DFT results

Calculations on NdAlO3 [R-3c] with r2SCAN yield a formation energy of -3.6 eV per atom. In experiments on NdAlO3 (R-3c), the formation enthalpy is -1794.1 kJ/mol (perovskite, 298 K).
Calculations on Na2LiAl3P4 [P-4m2] with HSE06 yield a computed band gap of 0.2 eV.
Calculations on Ba3CrTe4Br [I4/mcm] with PBE yield a density of 5.34 g/cm³, an energy above competing phases of 117 meV/atom and a cohesive energy of 3.64 eV/atom.
Calculations on BaNi6Sb2 [Cmcm] with r2SCAN yield a formation energy of -0.1 eV per atom.